Calculated properties

We ran r²SCAN on Cr3Si-type Mo3Al and found that its density of states within about 0.4 eV of the Fermi energy is 0.418 states/eV per atom and its highest zone-center phonon frequency of the computed cell is 353.2 cm⁻¹.
We ran PBEsol on MgLaPtAu [R3m] and found that its Debye characteristic temperature from elastic data is 212.7 K.